First-principles data

## Cu(111) (clean surface), reaction Ru(tmm)(CO)3 → Ru(tmm)(CO)2* + CO* (Ru(tmm)(CO)3 = tricarbonyl(trimethylenemethane)ruthenium) at a full inhibitor layer of 1-hexyne (bound by BuCCH → C6H9* + ½ H2; 6.1 per nm²), less one molecule per cell,, lateral cell area 1.48 nm², under 10 Pa of gas
transition-state theory on rev-vdW-DF2//r2SCAN+rVV10 results
remark: not checked against measurements; from a constrained structure, not a true saddle; the inhibitors move aside, over an unknown barrier; the top may be a constrained point on the way into the layer; with estimated vibrations
Arrhenius parameter Ea for the rate constant from the adsorbed state at 250 °C: 2.15 eV
decadic logarithm of the rate coefficient in s⁻¹ for reaction out of the adsorbed state at 250 °C: -8.7
base-10 logarithm of the reverse rate coefficient in s⁻¹ at 250 °C: -0.5
log₁₀ of the forward reaction rate per surface site (s⁻¹) at 250 °C, back reaction ignored: -19.2